Formula  Method  Length of the breaking Co-C bond in the transition state [Å]  ν_imag of the transition state (magnitude, slab frozen) [cm⁻¹]  q_Bader(ads) at the TS [e]  Change in forward activation energy on including zero-point energy [eV]
the reaction CoCp(CO)2* → CoCp(CO)* + CO* on Co(0001)  rev-vdW-DF2  2.24  87  -0.87  -0.03